{"formula": "bilayer of GaSe-type GaInS2 (S-Ga-In-S from the bottom) on HfSe2 in AbC AccA stacking", "case": "stacking listed bottom to top, anions in uppercase, layers strained to a common in-plane lattice constant", "xc": "r²SCAN+rVV10", "remark": "not checked against measurements", "interlayer spacing d (between the facing atomic planes) [angstrom]": 3.143, "dipole potential step (upper vacuum relative to lower vacuum) [mV]": -370.3, "interlayer shear mode (SM) frequency for rigid layers [1/cm]": 14.4, "rigid-layer breathing mode frequency [1/cm]": 28.1, "transferred electron density Δn (bottom layer → top layer) [×10¹² cm⁻²]": -0.21}
{"formula": "gallium zinc oxide (amorphous, 1 Ga per 5 Zn)", "case": "Zn atom (bonded to 4 O; 3.42 Å from the defect) at an O vacancy holding two H (charge +2; as one H on metal and a hydroxyl; the missing O was bonded to 2 Ga and 1 Zn; nearest metals Ga at 1.7 Å, Zn at 2.0 Å, Ga at 2.9 Å, Zn at 3.0 Å and Ga at 3.3 Å)", "xc": "DFT (r2SCAN)", "remark": "such values missed their lab check; a learned potential made the glass; the sign means little, as η is near 1", "QCC C_Q for Zn-67 [MHz]": 21.3, "quadrupolar asymmetry parameter ηQ": 0.92}
{"formula": "4H-SiC", "sg": "P63mc", "case": "Si on C's site next to Si on C's site, 4H polytype, charge +2, Cs symmetry, local vibrational mode: the 3rd highest of 3, in a phonon gap", "xc": "DFT (r2SCAN)", "remark": "its lab check passed, but had no case like this", "harmonic wavenumber [1/cm]": 655, "wavenumber ν̃ in the harmonic approximation (Si-30 replacing Si-28 on the defect's Si site) [1/cm]": 647}
{"formula": "monoclinic ZrO2", "sg": "P21/c", "case": "Mg on Zr's site next to Si on Zr's site, charge -1, spin 1/2, about C1 symmetry, nucleus: Zr with 7 O at 2.09 to 2.19 Å, 2.09 Å from the atom with the most spin", "xc": "DD-PBE0 on HSE06 geometries", "remark": "this charge is never the stable one; the isotropic part is numerically unsure by about 3 MHz; the isotropic part lacks core polarization", "⁹¹Zr Fermi contact term A_iso [MHz]": 12.2}
{"formula": "silicon dioxide (SiO2)", "sg": "P4_2/mnm", "case": "cleavage fracture on (001) planes, rutile-type, stepped cut in a 5.92 × 5.92 Å cell", "xc": "HSE06 on r²SCAN geometries", "remark": "not checked against measurements; may depend on the slab's thickness", "relaxed W_sep (two-surface total, lowest-energy r2SCAN geometry found) [J m-2]": 4.11}
{"formula": "amorphous phase of In-Ga-Zn-O with 2:1:3 cation stoichiometry", "case": "In atom (bonded to 6 O; 3.37 Å from the defect) at interstitial H (charge -1; as H on metal; nearest metals Zn at 1.6 Å, In at 1.9 Å, Zn at 2.4 Å, Zn at 2.5 Å and Ga at 2.9 Å)", "xc": "HSE06 on r²SCAN geometries", "remark": "such values missed their lab check, which had only other elements; a learned potential made the glass; usually not the lowest form at this charge; the sign means little, as η is near 1", "indium-115 quadrupolar coupling C_Q [MHz]": 178}
{"formula": "palladium silicide (Pd2Si)", "sg": "P-62m", "case": "Na_Pd defect, most favorable crystallographically distinct site", "xc": "DFT (r2SCAN)", "remark": "not checked against measurements", "defect formation energy of dissolved Na, chemical potentials fixed by bulk Na and bulk Pd [eV]": 0.89}
{"formula": "bare monoclinic HfO2(001)", "case": "Si atom (in C3H9Si; bonded to 3 C, and to O of the surface) of reacted SiHMe3 (split into C3H9Si (on Hf and O) and H (on Hf)), coverage 0.95 per nm²", "xc": "PBEsol ΔSCF on r²SCAN+rVV10 geometries", "remark": "not checked against measurements; the surface is metastable, as it has a lower form; other products may be lower", "core-level Si 2p3/2 binding-energy shift (relative to Si bonded to H and 3 C in gaseous SiHMe3) [eV]": 0.51}
{"formula": "Cu substituting for Ir at the coincidence interface of IrAl(110) with O-terminated α-quartz SiO2(0001)", "case": "one solute atom per 1.27 nm², matched at 10:6 surface cells, rotated by 0°, SiO2 strained by 1.4% and -0.6%", "xc": "RPBE", "remark": "not checked against measurements; an idealized interface, with no sites tried inside the SiO2; the partner has distorted", "impurity segregation energy at the most favourable site with respect to a substitutional lattice site in bulk IrAl (negative = exothermic) [eV]": -1.98}
{"formula": "Si dangling bond back-bonded to three O atoms near the SiO2/Si(001) interface", "case": "3.1 Å into the amorphous SiO2 from interface 1, total charge 0, reaction: Si-Cl + H2O → Si-OH + HCl", "xc": "RPBE", "remark": "one path at one site in one model; the products have a lower arrangement; not checked against measurements", "FS energy vs. lone neutral passivated center and H2O(g) [eV]": 0.30}
{"formula": "lone Y adatom on the Ru(0001)-(1×1)-H surface with H at the fcc sites", "xc": "r²SCAN+rVV10", "remark": "this method missed its lab check on metal adatoms; the adatom is metastable, as it's lower once it enters or rearranges the surface", "adsorption energy referenced to the isolated gas-phase atom (negative if bound) [eV]": -4.985}
{"formula": "fluorinated anatase TiO2(101) bearing F at 5.2 terminal and 5.2 bridging sites per nm²", "case": "C atom (bonded to O and 2 C; one of 2 alike) of intact adsorbed acetylacetone (enol), adsorbed at a surface density of 0.86 × 10¹⁴ per cm²", "xc": "r²SCAN ΔSCF on r²SCAN+rVV10 geometries", "remark": "its lab check passed, but had no case like this; a bond of the surface opens", "C 1s binding energy (referenced to the vacuum level of the adsorbate-free surface, calibrated to one measured line) [eV]": 294.10}
{"formula": "corundum (aluminum oxide)", "case": "Ga_Al–H_i pair, total magnetic moment 0 μB for q = -1 and 1 μB for q = -2", "xc": "HSE06 + one-dimensional multiphonon theory", "remark": "from an extrapolated curve; such values missed their lab check badly, and real capture can be far faster", "electron capture cross-section σn at 300 K via direct multiphonon emission, defect charge q = -1 before capture [cm²]": 1.9e-20, "electron capture cross-section σn at 150 K via direct multiphonon emission, defect charge q = -1 before capture [cm²]": 7.7e-23, "electron capture cross-section σn at 450 K via direct multiphonon emission, defect charge q = -1 before capture [cm²]": 4.4e-19, "electron capture coefficient Cn at 300 K by direct multiphonon capture, initial charge state -1 [cm³/s]": 3.7e-13, "thermal activation energy of σn near 300 K, electron capture at q = -1 [eV]": 0.21}
{"formula": "indium gallium oxide (amorphous, 1 In per 1 Ga)", "case": "Ga atom (bonded to 4 O; 2.98 Å from the defect) at an O vacancy holding two H (charge 0; as two H on metals; the missing O was bonded to 3 Ga; nearest metals Ga at 1.6 Å, Ga at 2.1 Å, Ga at 2.4 Å, In at 3.3 Å and Ga at 3.4 Å)", "xc": "DFT (r2SCAN)", "remark": "such values missed their lab check; a learned potential made the glass; includes a lasting rearrangement of the glass; the sign means little, as η is near 1", "⁷¹Ga quadrupole coupling C_Q (eQV_zz/h) [MHz]": -16.0, "quadrupolar asymmetry parameter ηQ": 1}
{"formula": "copper (Cu)", "sg": "Fm-3m", "case": "substitutional Mn-Cl pair (both on Cu sites), pair at r = 4.99 Å, sites 5.05 Å apart in the undistorted lattice, 1 matrix atom neighbouring both, periodic cell of 108 sites", "xc": "DFT (r2SCAN)", "remark": "this method missed its lab check on indium's pairs in Cu and Ag", "pair binding energy (positive when binding is favorable) [eV]": 0.028}
{"formula": "MoF6 adsorbed at 6.5 CH3 nm⁻² precoverage on the Si-terminated tetragonal MoSi2(112) surface", "case": "surface cell area 1.24 nm²", "xc": "rev-vdW-DF2", "remark": "the surface itself rearranges; the layer rearranges into a higher form than its reference, and a lower one may exist; the layer has a lower arrangement that the search missed; may include a further rebuilding of the surface", "d(F_ads–Si_surf), shortest [angstrom]": 1.75, "longest Mo-F bond length in the adsorbate [angstrom]": 2.17}
{"formula": "InGaZnO4 (amorphous, quench rate = 270 K/ps)", "case": "Zn atom (bonded to 4 O; 2.34 Å from the defect) at interstitial H (charge -1; as a hydroxyl; nearest metals Zn at 2.3 Å, Zn at 2.4 Å, In at 3.0 Å, Ga at 3.0 Å and In at 3.0 Å)", "xc": "LAK on r²SCAN geometries", "remark": "such values missed their lab check; a learned potential made the glass; metals trap two of the electrons, and in HSE06 such forms are almost never as stable as charge +1", "QCC C_Q for Zn-67 [MHz]": 22.0}
{"formula": "SiHCl3 adsorbed on Si(111)-(1×1)-Cl with monolayer Cl termination of the top Si atoms", "case": "molecularly adsorbed at 0.87 per nm²", "xc": "r²SCAN+rVV10", "net charge of the adsorbed species by Bader partitioning [e]": 0.01, "change in vacuum level on adsorption [eV]": -0.23}
{"formula": "Ge", "sg": "Fd-3m", "case": "Te on Ge's site at the perfect screw dislocation, Burgers vector 1/2⟨110⟩, line along ⟨110⟩, core structure: glide set, reconstructed with a double period, one defect per 16.1 Å of line", "xc": "DFT (r2SCAN)", "remark": "this method missed its lab check in Si; the clean core has a lower form, which was corrected for", "Eb to the dislocation (q = +1, Eb > 0 attractive) [eV]": 1.07}
{"formula": "oxygen vacancy with incorporated hydrogen near the interface between amorphous La2O3 and the amorphous SiO2 beneath it", "case": "1.6 Å from interface 1 on the amorphous SiO2 side", "xc": "DFT (r2SCAN)", "remark": "one site in one model; the passivant doesn't stay bonded at the defect; its depth differs with its charge; the same calculation in HSE06 missed its lab check", "Et − Ev (+1/-1), a-La2O3 [eV]": 2.88}
{"formula": "AlN(10-10) slab with a single H adsorbed on every top-layer N and a single NH2 on every top-layer Al", "case": "band of the rock of CH3 bonded to N (mixed with the rock of CH3 bonded to C; the lower in wavenumber of 2 such; 4 modes per cell) at the reacting site after the step N-H* + Hf(NEtMe)4 → N-Hf(NEtMe)3* + HNEtMe, cell area 0.9 nm²", "xc": "r²SCAN+rVV10", "remark": "noisy force constants; the product may have lower forms", "intensity-weighted average harmonic wavenumber [1/cm]": 1119, "harmonic frequency ω of the deuterated analog (D for H) [1/cm]": 881}
{"formula": "freestanding (100)-oriented Hf0.5Zr0.5O2 thin film 6 cation layers thick, cut from the ferroelectric orthorhombic Pca2_1 phase", "case": "P ∥ c, alternating Hf/Zr planes, 1×2 supercell, unpassivated, 2 Lu_Hf + 1 V_O per 51 Å² cell, dopants in the subsurface cation layer of the face with the lower pre-doping vacuum level", "xc": "LDA on r²SCAN+rVV10 geometries", "remark": "the same calculation in r2SCAN+rVV10 missed its lab check; the doped film is only metastable; includes a rearrangement of a face with the dopants in the middle", "energy change on moving Lu from the film's middle to the site, negative if favorable [eV per Lu]": -0.120}
{"formula": "surface decomposition of CH3CHC* to CH2CHC* + H* on the Al termination of Ni2Al3(10-11)", "xc": "rev-vdW-DF2", "transition-state C–H bond length for the bond being broken [angstrom]": 1.55, "TS imaginary mode frequency with a frozen slab (absolute value) [1/cm]": 1086, "total net Bader charge of the adsorbed species in the TS geometry [e]": -2.78, "ZPE correction to the forward barrier [eV]": -0.17}
{"formula": "exchange reaction MoBr4(g) + BCl3(g) → MoBr3Cl(g) + BBrCl2(g)", "xc": "transition-state theory with Eckart tunneling on ωB97M-V//ωB97X-D3(BJ)", "remark": "not checked against measurements; one step's saddle wasn't found in DFT", "log10 k_HPL at 100 °C (k in cm³/molecule/s)": -17.4, "log10 k_HPL at 200 °C (k in cm³/molecule/s)": -16.7, "log10 k_HPL at 300 °C (k in cm³/molecule/s)": -16.2, "log10 k_HPL at 400 °C (k in cm³/molecule/s)": -15.9}
{"formula": "Si-terminated bare CoSi2(111) surface (outermost trilayer Si-Co-Si)", "case": "Cl atom (bonded to W, and to Co and Si of the surface) of intact adsorbed WOCl4, adsorbed at a surface density of 0.91 × 10¹⁴ per cm²", "xc": "PBEsol ΔSCF on r²SCAN+rVV10 geometries", "remark": "its lab check passed, but had no case like this; partly dissociated, with a bond stretched by over 18%; at best metastable, as a reacted form is lower", "Cl 2p3/2 BE (vs. EF, one-point calibration to experiment) [eV]": 198.60}
{"formula": "shorted FeCAP made of (001)-oriented Pca21 Hf0.5Zr0.5O2 and Mo(110) electrodes", "case": "t = 8 cation planes, ordered alloy, bcc Mo lattice-matched to the film by strain, abrupt single-domain model, P counted from cubic fluorite and pointing bottom to top, interstitial H between planes 5 and 6 (cation planes, from the bottom), one per 79 Å² of interface, uncharged cell", "xc": "PBEsol on r²SCAN+rVV10 geometries", "remark": "not checked against measurements; includes a change in the film far from the defect", "uncorrected formation energy of the extra H referenced to H2 at 0 K [eV]": 1.02}
{"formula": "amorphous In-Ga oxide (In:Ga = 1:5)", "case": "O atom (bonded to 3 Ga; 3.67 Å from the defect) at an O vacancy with two H 4.2 and 7.2 Å away (charge +2; as one H on metal and a hydroxyl; the missing O was bonded to 3 Ga; the metals nearest to the vacant site are Ga at 1.9 Å, Ga at 2.2 Å, Ga at 2.3 Å, Ga at 3.0 Å and Ga at 3.0 Å)", "xc": "HSE06 on r²SCAN geometries", "remark": "such values missed their lab check; a learned potential made the glass", "¹⁷O C_Q [MHz]": 5.52}
{"formula": "reaction Ni(acac)2* → Ni(acac)* + acac* on Al/Ni-terminated NiAl(110) precovered with 4.9 C2H5 per nm²", "case": "1.64 nm² cell, acac: acetylacetonate", "xc": "r²SCAN+rVV10//rev-vdW-DF2", "remark": "the same calculation in rev-vdW-DF2 missed its lab check on clean surfaces' barriers; the layer rearranges into a higher form than its reference, and a lower one may exist; getting through the layer probably has a higher barrier; DFT didn't follow the whole path; the top lies below the separated reactants or products", "reaction barrier measured from the adsorbed reactant [eV]": -0.14, "transition-state energy relative to the gas-phase reactant [eV]": -0.95}
{"formula": "amorphous phase of In-Ga-Zn-O with 3:2:1 cation stoichiometry", "case": "Ga atom (bonded to 4 O; 2.76 Å from the defect) at an O vacancy holding two H (charge +2; as one H on metal and a hydroxyl; the missing O was bonded to 2 In and 1 Ga; nearest metals In at 2.0 Å, In at 2.1 Å, Ga at 2.8 Å, Ga at 3.0 Å and Ga at 3.4 Å)", "xc": "DFT (r2SCAN)", "remark": "not checked against measurements; a learned potential made the glass; without the cell's charged background, about 0.2 eV higher per unit of positive charge; with the core hole its sign may differ", "initial-state Ga 1s core-level shift (CLS) from the mean Ga binding energy in the defect-free film [eV]": 0.03, "initial-state contribution to the Ga 1s binding energy shift, referenced to the same atom with no defect present [eV]": 0.07}
{"formula": "Cu solutes at the coherent Σ3 (112) twin, tilt axis [1-10], in bcc W", "case": "substituted for W, areal solute concentration 8.13 atoms/nm²", "xc": "DFT (r2SCAN)", "minimum Cu–W separation [angstrom]": 2.58, "smallest distance between two Cu atoms [angstrom]": 2.74, "Bader charge qB of the Cu impurity [e]": -0.22, "normal expansion relative to the clean grain boundary [angstrom]": -0.22}
{"formula": "the reaction CH2NH* → CH2* + NH* on Al/Cu-terminated η2-CuAl(001) (axes b < c < a)", "xc": "RPBE//rev-vdW-DF2", "reaction barrier measured from the adsorbed reactant [eV]": 1.66, "transition-state energy relative to the gas-phase reactant [eV]": 0.16}
{"formula": "indium zinc oxide (amorphous, 1 In per 5 Zn)", "case": "Zn atom (bonded to 4 O; 3.30 Å from the defect) at interstitial H (charge -1; as H on metal; nearest metals Zn at 1.6 Å, Zn at 1.9 Å, Zn at 2.1 Å, Zn at 3.0 Å and Zn at 3.1 Å)", "xc": "DFT (r2SCAN)", "remark": "such values missed their lab check; a learned potential made the glass; usually not the lowest form at this charge", "QCC C_Q for Zn-67 [MHz]": -21.5, "quadrupolar asymmetry parameter ηQ": 0.42}